[r²SCAN on HSE06 geometries] ferroelectric orthorhombic HfO2, C–C defect pair (C_O–C_O), charge -1, spin 1/2, on the O site with 4 Hf at a mean 2.18 Å and the O site with 4 Hf at a mean 2.18 Å, about C1 symmetry, nucleus: Hf with 5 O at 2.07 to 2.22 Å and 2 C at 2.14 to 2.18 Å, 2.18 Å from the atom with the most spin (remark: hardly checked against measurements for such a metal; the electron may be partly the host's own; the orbital term is left out, and may be large; the isotropic part lacks core polarization): A_iso(¹⁷⁷Hf) = -12.6 MHz, ¹⁷⁷Hf anisotropic hyperfine parameter b (A∥ = a + 2b) = 0.41 MHz